First-principles data

According to PBE0-D3(BJ) on r2SCAN+rVV10 geometries, one Cl2 molecule in methyl-terminated OSG (SiCOH) with Me/Si ≈ 0.67 (Si₂₇C₁₈O₄₅H₅₄ cell) (remark: not checked against measurements; the glass is a bond-switching model; for the intact gas, which may also react with the glass) has an E_sol (most stable site, vs. free gas, < 0 if bound, median of 5 cells) of -0.41 eV.

According to r2SCAN+rVV10, one Kr atom in amorphous SiO2 (remark: not checked against measurements; a learned potential made the glass) has an E_sol (most stable site, vs. free gas, < 0 if bound, median of 5 cells) of -0.29 eV and a median of the minimum-energy-site solution energies of 5 cells (ZPVE included, free gas as reference, negative means bound) of -0.28 eV.

At the r2SCAN+rVV10 level, one triplet O2 molecule in Si₃₂P₄O₇₄ model of phosphosilicate glass with one phosphorus atom per eight silicon atoms (remark: not checked against measurements; the glass is a bond-switching model; the search can miss sites where the gas takes an electron or reacts) shows an E_sol (most stable site, vs. free gas, < 0 if bound, median of 5 cells) of -0.30 eV and a median of the minimum-energy-site solution energies of 5 cells (ZPVE included, free gas as reference, negative means bound) of -0.28 eV.

According to r2SCAN+rVV10, one Xe atom in FSG dielectric (SiOF) with [F] = 7 at.% (Si₃₆F₈O₆₈) (remark: not checked against measurements; the glass is a bond-switching model) has an E_sol (most stable site, vs. free gas, < 0 if bound, median of 5 cells) of -0.30 eV and a median of the minimum-energy-site solution energies of 5 cells (ZPVE included, free gas as reference, negative means bound) of -0.29 eV.

At the r2SCAN+rVV10 level, one CO molecule in hydrogenated amorphous silicon carbonitride (a-SiCN:H, 39 at.% H, Si₃₆N₂₂C₂₈H₅₄ cell) (remark: not checked against measurements; the glass is a bond-switching model; for the intact gas, which may also react with the glass) shows an E_sol (most stable site, vs. free gas, < 0 if bound, median of 5 cells) of -0.28 eV and a median of the minimum-energy-site solution energies of 5 cells (ZPVE included, free gas as reference, negative means bound) of -0.26 eV.

At the r2SCAN+rVV10 level, one Xe atom in amorphous Si4O5N2 (remark: not checked against measurements; a learned potential made the glass) shows an E_sol (most stable site, vs. free gas, < 0 if bound, median of 5 cells) of 0.25 eV and a median of the minimum-energy-site solution energies of 5 cells (ZPVE included, free gas as reference, negative means bound) of 0.27 eV.